Calculated properties

Ta₂NbSb [P4₂/mmc, No. 131], neutral Ta-on-Nb antisite, 32-atom cell, chemical potentials of the pure elements | PBEsol | ΔEf 0.26 eV
TaNbMo5P7 [P3m1], neutral H interstitial, 42-atom cell, from the pure elements | PBEsol | ΔEf -0.08 eV
Ti₃InS₆ [P3̄m1, No. 164], neutral S self-interstitial, 30-atom cell, chemical potentials of the pure elements | rVV10 (remark: doubtful: the cells may differ in a second way, such as a distortion that only some of them made, so their differences needn't come from the stated change) | ΔEf -0.24 eV
Pd₅SnGe [P4/mmm, No. 123], neutral Sn-on-Pd antisite (12-fold site), 28-atom cell, chemical potentials of the pure elements | HSE06 (remark: doubtful: it includes the strain energy of another functional's geometry) | ΔEf 1.70 eV
YMn₂Ge₂ [I4/mmm, No. 139], neutral Ge self-interstitial, 25-atom cell, chemical potentials of the pure elements | r2SCAN | ΔEf 3.09 eV
CdHg₅Se₂Te₄ [Cm, No. 8], neutral vacant Te site (site 1 of 4), 36-atom cell, chemical potentials of the pure elements | PBEsol | ΔEf 1.47 eV
CsMg₂Zn₂As₃ [P4̄m2, No. 115], neutral As-on-Mg antisite, 32-atom cell, chemical potentials of the pure elements | PET-OMat-S (machine-learned potential) | ΔEf 2.34 eV
Ca₂SnGeSe₄ [P2/m, No. 10], neutral vacant Se site (next to 3 Ca, 2 Ge and 1 Sn), 32-atom cell, chemical potentials of the pure elements | PBEsol | ΔEf 3.02 eV
NbWGeSi3 [P4mm], neutral Ge vacancy, 24-atom cell, from the pure elements | r2SCAN+rVV10 (remark: doubtful: it includes the strain energy of another functional's geometry) | ΔEf 2.73 eV
Mg7CuO8 [P4/mmm], neutral Mg vacancy (site 1 of 4), 32-atom cell, from the pure elements | r2SCAN (remark: doubtful: a missing or small moment may come from starting with too little spin, or none) | ΔEf 5.79 eV
ZrCu₂Zn [Fm3̄m, No. 225], neutral vacant Cu site, 32-atom cell, chemical potentials of the pure elements | rMS-RPBEl (remark: doubtful: it includes the strain energy of another functional's geometry) | ΔEf 0.86 eV
UPd₂Al₃ [P6/mmm, No. 191], neutral vacant U site, 36-atom cell, chemical potentials of the pure elements | PBEsol (remark: not the ground state) | ΔEf 2.76 eV
Ti₆Ni₇Al₁₆ [Fm3̄m, No. 225], neutral vacant Ti site, 29-atom cell, chemical potentials of the pure elements | BEEF-vdW | ΔEf 2.57 eV
Y₃Sc₃In₂N₈ [Pm, No. 6], neutral Y self-interstitial, 32-atom cell, chemical potentials of the pure elements | HSE06 (remark: doubtful: it includes the strain energy of another functional's geometry) | ΔEf 8.90 eV
MgZn₅S₅Se [Cm, No. 8], neutral S self-interstitial, 36-atom cell, chemical potentials of the pure elements | HSE06 | ΔEf 2.17 eV
ordered AlAs₀.₂Sb₀.₈ [Imm2, No. 44], neutral O interstitial, 50-atom cell, chemical potentials of the pure elements | r2SCAN+D3(BJ)-ATM (remark: doubtful: it includes the strain energy of another functional's geometry) | ΔEf -1.60 eV
TiCrC [R3m, No. 160], neutral vacant Cr site, 36-atom cell, chemical potentials of the pure elements | PBEsol | ΔEf 2.54 eV
La6CO5 [C2/m], neutral O vacancy (site 3 of 3), 36-atom cell, from the pure elements | SevenNet-0 (machine-learned potential) | ΔEf 6.22 eV
Sc₃Au₂CuZn₃ [P31m, No. 157], neutral H interstitial, 27-atom cell, chemical potentials of the pure elements | BLYP (remark: doubtful: it includes the strain energy of another functional's geometry) | ΔEf 0.12 eV
Pb₂Sn₃HgS₆ [P1, No. 1], neutral vacant Sn site (site 1 of 3), 36-atom cell, chemical potentials of the pure elements | PBEsol | ΔEf 0.66 eV
CoPdNi₁₀ [Imm2, No. 44], neutral Co-on-Ni antisite (site 4 of 7), 36-atom cell, chemical potentials of the pure elements | BEEF-vdW (remark: doubtful: it includes the strain energy of another functional's geometry) | ΔEf -0.10 eV
NbMoPt₁₄ [P4/mmm, No. 123], neutral vacant Pt site (site 5 of 5), 32-atom cell, chemical potentials of the pure elements | PET-MAD-S 1.6 (machine-learned potential) | ΔEf 1.66 eV
ScCu₅Ga₇ [C2, No. 5], neutral vacant Ga site (next to 6 Cu, 7 Ga and 1 Sc), 26-atom cell, chemical potentials of the pure elements | PBEsol | ΔEf 1.43 eV
Na5H4F [R-3m], neutral Li interstitial, 40-atom cell, from the pure elements | HSE06 (remark: doubtful: it includes the strain energy of another functional's geometry) | ΔEf 2.55 eV